With HSE06, we obtain for the (10-10) face of Na2BaMg(PO4)2 (space group P-3, trigonal) (O termination above NaPO, from the bulk band edges) an electron affinity of 0.99 eV. Calculations on the (001) face of Rb2Cu2TiS4 (space group P4_2/mcm, tetragonal) (a half-occupied layer of Rb termination above 2 S, from the bulk band edges) with r²SCAN (remark: The ionisation energy lies outside the usual range, so it may be wrong) yield an electron affinity of -0.15 eV. Calculations on the (0001) face of BaCa2Sb2 (space group P-3m1, trigonal) (Ca termination above Sb, from the bulk band edges) with HSE06 yield an electron affinity of 1.64 eV. Calculations on the (001) face of LaY3O6 (space group C2, monoclinic) (YO3 termination above 2 Y, from the bulk band edges) with r²SCAN yield an electron affinity of 0.87 eV. With r²SCAN+rVV10, we obtain for the (110) face of Ag3NbSe2S2 (space group Cmm2, orthorhombic) (a half-occupied layer of Ag termination above Se, from the bulk band edges) an electron affinity of 2.96 eV. With r²SCAN, we obtain for the (110) face of CuCrSnS4 (space group Imma, orthorhombic) (a half-occupied layer of Cu termination above S, from the bulk band edges) an electron affinity of 4.83 eV. Calculations on the (100) face of Ca4BiPO (space group I4mm, tetragonal) (Ca4BiPO termination above Ca4BiPO, from the bulk band edges) with r²SCAN yield an electron affinity of 2.27 eV. With HSE06, we obtain for the (100) face of YAgSe2 (space group P-42_1m, tetragonal) (Se termination above YAg, from the bulk band edges) an electron affinity of 4.46 eV. With HSE06, we obtain for the (001) face of Cu2Al2Se3S (space group C2, monoclinic) (Cu termination above Se, from the bulk band edges) an electron affinity of 3.38 eV. Calculations on the (100) face of PbSe3 (space group P2_1/m, monoclinic) (Se termination above Se and Pb, from the bulk band edges) with HSE06 yield an electron affinity of 4.60 eV. Calculations on the (11-1) face of alpha-strontium metasilicate (a half-occupied layer of O termination above SiO, a half-occupied layer of O and Sr, from the bulk band edges) with HSE06 yield an electron affinity of 1.50 eV. With r²SCAN, we obtain for the (110) face of Heusler Fe2VAl (Fe2VAl termination above Fe2VAl, from the bulk band edges) an electron affinity of 4.63 eV.